Computed values

formula & case & method & remark & infrared intensity per cell, sum of the two in-plane polarizations [km/mol] \\
\hline
alpha-cristobalite SiO$_{2}$ (101) surface carrying 4.9 × 10¹⁴ single silanols/cm² & band of the O-H stretch of weakly hydrogen-bonded OH bonded to Si and Zn (one mode per cell) at the reacting site before the step Zn-O-H* + Hf(NMe2)4 → Zn-O-Hf(NMe2)3* + HNMe2 (earlier: ZnMe2 binds at O-H and loses Me as CH4, then H2O replaces the grafted group's Me with OH, releasing CH4), 1.6 nm² cell & PBEsol & not checked against measurements; rough, from few k-points & 600 \\